DFT results

Hf2Si(110) slab in Pnma, No. 62; r2SCAN; surface energy σ: 2.04 J/m2
YAlB4 in Cmmm, No. 65; r2SCAN; formation energy per atom: -0.54 eV/atom
Mg3VO4 in R-3m, No. 166; r2SCAN; mass density: 4.14 g cm⁻³; E_compound − E_competing phases: 9 meV atom⁻¹; atomisation energy per atom: 5.43 eV/atom
Zr6SnSi2 in P4/ncc, No. 130; r2SCAN; volume: 20.6 Å3/atom
FeRhSb in F-43m, (311) surface; r2SCAN; surface energy σ: 1.23 J/m2
Mn2ZnC in P4/nmm, No. 129; r2SCAN; volume: 11.6 Å3/atom
Li2MnSiO4(O2) in P2_1/m, No. 11; r2SCAN; net spin moment: 0.00 μB per atom
YTaF8 in P422, No. 89; r2SCAN+rVV10; net spin moment: 0.00 μB per atom
InGeTe3 in P-31m, No. 162; r2SCAN+rVV10; mass density: 5.94 g cm⁻³; E_compound − E_competing phases: -25 meV atom⁻¹; atomisation energy per atom: 3.11 eV/atom
ScSbSe2 in P2_1/m, No. 11; r2SCAN+rVV10; formation energy per atom: -1.24 eV/atom
Ca4Mg3H14 in P-62m, No. 189; r2SCAN; volume: 10.9 Å3/atom
Ba3GaTiN4 in Pnna; r2SCAN; mass density: 5.83 g cm⁻³; E_compound − E_competing phases: 111 meV atom⁻¹; atomisation energy per atom: 4.61 eV/atom; density of states at the Fermi level: 0.26 per eV per atom
NaGa4PbSb3 in P-43m, No. 215; r2SCAN+rVV10; bulk modulus B: 46 GPa
CuMnVO4(010) slab in Pnma, No. 62; r2SCAN+U+rVV10; surface energy σ: 0.66 J/m2
RuInAs2 in P-3m1; r2SCAN+rVV10; net spin moment: 0.00 μB per atom
TiW2O6 in Pnnm, No. 58; r2SCAN+U; formation energy per atom: -2.41 eV/atom
Hg3O2(BF4)I2 in P2_1/c, No. 14; r2SCAN+rVV10; calculated band gap Eg: 0.41 eV
NaFeSe2 in C2/c, No. 15; r2SCAN+rVV10; mass density: 4.10 g cm⁻³; E_compound − E_competing phases: 28 meV atom⁻¹; atomisation energy per atom: 3.60 eV/atom
Mo9O26Cl2 in Cm, No. 8; r2SCAN+rVV10; formation energy per atom: -2.00 eV/atom
MgBe8C3N2(107) slab in I-4m2, No. 119; r2SCAN (remark: may be polar); surface energy σ: 1.81 J/m2
Mo5O12 in Ia-3d, No. 230; r2SCAN+U; volume: 16.8 Å3/atom
AgFe4F14 in C2/c, No. 15; r2SCAN+U; site magnetic moment (max.): 4.08 μ_B; magnetization: 0.00 T; energy of the lowest non-ferromagnetic order relative to the ferromagnetic state: -128 meV per magnetic atom
SrNi4CuSi3 in Cmcm; r2SCAN; formation energy per atom: -0.52 eV/atom
CoSnF4 in P2/c, No. 13; r2SCAN+U+rVV10; formation energy per atom: -2.30 eV/atom
Y2PtO5 in P21/c; r2SCAN; formation energy per atom: -2.68 eV/atom
VCu2Bi in Pm, No. 6; r2SCAN+rVV10; mass density: 9.45 g cm⁻³; E_compound − E_competing phases: 36 meV atom⁻¹; atomisation energy per atom: 3.92 eV/atom; density of states at the Fermi level: 0.36 per eV per atom
Mg2Pd3Ti2O12 in P-1, No. 2; r2SCAN+U, at 300 K with vibrations; atomic volume at 300 K with phonon contributions (r2SCAN+U): 11.21 Å3/atom
LaY2GaO6 in Pmmm, No. 47; r2SCAN; formation energy per atom: -3.19 eV/atom
TiRh4Al3 in P4/mmm, No. 123; r2SCAN; volume: 13.6 Å3/atom
ZrTaCo2 in P2_1/m, No. 11; PBEsol; bulk modulus B: 193 GPa
In2GeSe2 in P-3m1, No. 164; r2SCAN+rVV10; net spin moment: 0.00 μB per atom
Mn2SiTe4 in P-4m2, No. 115; r2SCAN+rVV10; bulk modulus B: 22 GPa